## TiN(100) (clean surface), surface Ti atom (bonded to 5 N, and to F of the adsorbate; level with the adsorbate-free surface's top heavy atom; one of 4 alike) beside the adsorbed product of the step WF6 → WF5* + F*, coverage 0.86 per nm²
RPBE ΔSCF on r2SCAN+rVV10 geometries results
remark: its lab check passed, but had no case like this; the program warned about the relaxation's electronic state; the product may have lower forms
Ti 2p3/2 relative binding energy (substrate line set to zero): 0.06 eV

## VN (space group P-6m2), Si migration by the vacancy mechanism, on V's site, paired with a vacancy of V
r²SCAN results
remark: not checked against measurements; a structure wasn't relaxed in its final electronic state
solute–vacancy binding energy (positive = attractive): 0.93 eV

## reaction Rh(hfac)(CO)2* → Rh(CF3C(O)CC(CF3)O)(CO)2* + H* on Rh(111) precovered with 0.6 hfac per nm², 1.57 nm² cell, hfac: hexafluoroacetylacetonate
harmonic transition-state theory on RPBE//rev-vdW-DF2 results
remark: may be too fast, as any rise to the separated fragments isn't counted
200 °C forward rate constant, log10(k/s⁻¹): 3.1
300 °C forward rate constant, log10(k/s⁻¹): 5.0
400 °C forward rate constant, log10(k/s⁻¹): 6.3
log₁₀ of the reaction probability per gas-surface collision at 300 °C, without blocking by the layer: -15.3

## wurtzite AlN (space group P63mc), Ca on Al's site next to Ti on Al's site, charge -1, spin 1/2, about Cs symmetry, nucleus: Ti with 4 N at 1.90 to 2.05 Å, part of the defect and with the most spin
HSE results
remark: transition-metal guests' couplings missed their lab check; much of the isotropic part may be the PAW potential's error; the orbital term is left out, and may be large
⁴⁷Ti principal hyperfine coupling constant (smallest in magnitude): 21.2 MHz
intermediate-magnitude principal value of the ⁴⁷Ti hyperfine tensor: 21.6 MHz
principal titanium-47 hyperfine parameter of greatest magnitude: 69.1 MHz
core contribution to A_iso(⁴⁷Ti): 55.3 MHz

## WC (space group P-6m2), WC-type structure, under a constant hydrostatic pressure of 4 GPa, in tension along [2-1-10], other stresses relaxed, stress and strain counted from the hydrostatic state
r²SCAN results
remark: not checked against measurements
theoretical tensile strength, taken at the first true-stress peak: 70.3 GPa
critical engineering strain εc at peak tensile stress: 25 %

## aqueous Sn(OH)-OSnOH + OH⁻ reaction (Sn–O cleavage, SnO cluster model), 3 further explicit waters, etchant at 1 mol/L, hydrolysis
ωB97M-V/SMD//B3LYP-D4 results
remark: this method missed its lab check; includes the metal's uptake of water; the metal may hold too few waters; forms with a further bridge, which can be much lower, were left out
relative electronic energy of the pre-reactive complex (separated reactants set to zero): -181.0 kJ/mol
electronic energy of the product complex relative to the isolated reactants: -161.3 kJ/mol

## NbSi2 (space group P6222), silver in an interstitial position (Ag_i)
RPBE on r2SCAN geometries results
remark: not checked against measurements
heat of solution of Ag from bulk silver: 4.89 eV

## Al,W:HfO2, orthorhombic Pbcn, 12.5% Al + 6.25% W on cation sites, stress-free, one quasi-random Hf26Al4W2O64 cell
GGA-PBEsol results
remark: not checked against measurements
pseudocubic short-axis length: 4.838 Å
bpc (apc ≤ bpc ≤ cpc): 5.130 Å
longest cell edge in the pseudocubic setting: 5.656 Å

## 4H-SiC (space group P63mc), Pd on Si's site, 4H polytype, charge -1, spin 3/2, on the hexagonal site of Si, about C3v symmetry, nucleus: C with 4 Si at 1.88 to 1.89 Å, 4.77 Å from the atom with the most spin, mean of 3 alike
PBEsol on HSE06 geometries results
¹³C isotropic hyperfine parameter a_iso: 5.36 MHz
b(¹³C) (where A∥ = a + 2b): 1.03 MHz
Voronoi atomic spin population ρ: 0.029 electrons

## N2O* → NO* + N* on Ir(111) precovered with 9.7 O/nm², 1.03 nm² cell
r2SCAN+rVV10//rev-vdW-DF2 results
remark: not checked against measurements; the layer rearranges into a higher form than its reference, and a lower one may exist; the search may have missed a lower arrangement of the layer
reaction energy at infinite separation of the adsorbed species: 0.52 eV

## PH3 adsorbed on fluorinated α-Al2O3(0001) with 5.1 terminal F and 5.1 bridging F per nm², coverage 0.73 per nm², intact
ωB97M-V//r2SCAN+rVV10 results
remark: not checked against measurements
Ead (negative values indicate attraction to the surface): -0.69 eV

## first transition state in the aqueous cleavage of the In-N bond of InF2(H2O)-NHIn(OH)2(H2O) (a cluster model of InN) by H2O2 (keeping its O-O bond), 3 further explicit waters, etchant at 1 mol/L, a path on which the metal first binds the new group; at this point: In-O forms
B3LYP-D4/C-PCM results
In–N distance to the leaving group: 2.163 Å
magnitude of the imaginary frequency ν‡: 78 cm-1
bond-forming In–O distance: 3.199 Å
forming bond–leaving group bond angle: 83 deg